r2SCAN+rVV10 gives a free-standing HfO2 slab (parent phase: tetragonal P42/nmc, orientation: (112), cation layers: 8) (indexed on a 3.6 × 3.6 × 5.2 Å cell, with 3 HCl taken up on each face per 36 Å² cell) (remark: not checked against measurements; it may have no barrier to the lower form; sensitive to the arrangement of H; only metastable) a ⟨d_bond⟩ in cation layer 1 from the higher-E_vac face of 2.241 angstrom, a ⟨d_bond⟩ in cation layer 2 from the higher-E_vac face of 2.120 angstrom, a ⟨d_bond⟩ in cation layer 3 from the higher-E_vac face of 2.182 angstrom, a ⟨d_bond⟩ in cation layer 4 from the higher-E_vac face of 2.120 angstrom, a ⟨d_bond⟩ in cation layer 5 from the higher-E_vac face of 2.154 angstrom and a ⟨d_bond⟩ in cation layer 6 from the higher-E_vac face of 2.104 angstrom.
r2SCAN+rVV10 gives a vacuum-separated ZrO2 (011) slab containing 6 cation planes and constructed from the non-centrosymmetric orthorhombic structure (space group Pca2_1) (polar axis c, bare) (remark: not checked against measurements; it may have no barrier to the lower form; only metastable) a mean nearest-neighbor cation–anion distance in cation layer 1 from the polarization's positive face of 2.043 angstrom, a mean nearest-neighbor cation–anion distance in cation layer 2 from the polarization's positive face of 2.129 angstrom, a mean nearest-neighbor cation–anion distance in cation layer 3 from the polarization's positive face of 2.131 angstrom, a mean nearest-neighbor cation–anion distance in cation layer 4 from the polarization's positive face of 2.140 angstrom, a mean nearest-neighbor cation–anion distance in cation layer 5 from the polarization's positive face of 2.134 angstrom and a mean nearest-neighbor cation–anion distance in cation layer 6 from the polarization's positive face of 2.092 angstrom.
r2SCAN+rVV10 gives a free-standing fluorite-type CeO2 (Fm-3m) nanosheet with (111) faces and 5 cation layers (in-plane lattice relaxed, with areas as cut, bare) (remark: not checked against measurements) a layer-averaged bond length for cation layer 1 (layer 1 outermost, both faces averaged) of 2.327 angstrom, a layer-averaged bond length for cation layer 2 (layer 1 outermost, both faces averaged) of 2.336 angstrom and a layer-averaged bond length for cation layer 3 (layer 1 outermost, both faces averaged) of 2.338 angstrom.
r2SCAN+rVV10 gives a free-standing (111) film of 5 cation layers cut from non-polar orthorhombic (Pbcn) Hf0.5Zr0.5O2 (indexed on a 4.9 × 5.7 × 5.2 Å cell, Hf and Zr in alternate planes, at -1.5% biaxial strain, bare) (remark: not checked against measurements; it may have no barrier to the lower form; only metastable) a mean nearest-neighbor cation–anion distance in cation layer 1 from the polarization's positive face of 2.098 angstrom, a mean nearest-neighbor cation–anion distance in cation layer 2 from the polarization's positive face of 2.116 angstrom, a mean nearest-neighbor cation–anion distance in cation layer 3 from the polarization's positive face of 2.110 angstrom, a mean nearest-neighbor cation–anion distance in cation layer 4 from the polarization's positive face of 2.102 angstrom and a mean nearest-neighbor cation–anion distance in cation layer 5 from the polarization's positive face of 2.085 angstrom.
r2SCAN+rVV10 predicts that an isolated (100)-oriented GaN film with 6 cation layers, taken from the body-centred tetragonal P42/mnm structure (indexed on a 5.5 × 5.5 × 3.2 Å cell, 2×1 cell, with 4 H2O taken up on each face per 35 Å² cell) (remark: not checked against measurements) has a layer-averaged bond length for cation layer 1 (layer 1 outermost, both faces averaged) of 1.915 angstrom, a layer-averaged bond length for cation layer 2 (layer 1 outermost, both faces averaged) of 1.942 angstrom and a layer-averaged bond length for cation layer 3 (layer 1 outermost, both faces averaged) of 1.944 angstrom.
r2SCAN+rVV10 gives a free-standing (0001) film of 4 cation layers cut from hexagonal (P-3m1) La2O3 (indexed on a 3.9 × 3.9 × 6.1 Å cell, 2×2 cell, with 5 HF taken up on each face per 53 Å² cell) (remark: not checked against measurements; the film left that phase as it relaxed, and what it became depends on the search; the phase may yet survive in DFT) a layer-averaged bond length for cation layer 1 (layer 1 outermost, both faces averaged) of 2.492 angstrom and a layer-averaged bond length for cation layer 2 (layer 1 outermost, both faces averaged) of 2.442 angstrom.